At the r2SCAN level, Sc4Mg9N3 (R-3m) shows a magnetization M of 0.0 μB/atom.
According to r2SCAN, Dy2Pd2Pb (P4/mbm) (remark: 4f moments left out) has a magnetization M of 0.0 μB/atom.
At the r²SCAN+U level, Cu2CdPtO4 (Cmmm) shows a magnetization M of 0.0 μB/atom.
According to HSE06, B2O3 (Cm) has a magnetization M of 0.0 μB/atom.
At the r2SCAN level, CoBe4Al (P-6m2) shows a magnetization M of 0.0 μB/atom.
According to r²SCAN+U, Na2BiNi2V3O12 (I41/acd) (remark: the magnetic order is undecided) has a magnetization M of 0.0 μB/atom.
At the r2SCAN level, LiSc3Zr4Tc16 (P3m1) shows a magnetization M of 0.0 μB/atom.
At the r2SCAN level, DyHg (Pm-3m) (remark: 4f moments left out) shows a magnetization M of 0.0 μB/atom.
At the r2SCAN level, GaGe (F-43m) shows a magnetization M of 0.0 μB/atom.
At the r2SCAN level, Cs4Sn2Br3Cl9 (Amm2) shows a magnetization M of 0.0 μB/atom.
At the r2SCAN level, CaInO2 (P4/mmm) shows a magnetization M of 0.0 μB/atom.
According to r²SCAN+rVV10, Mg2HgCdSe4 (I-42m) has a magnetization M of 0.0 μB/atom.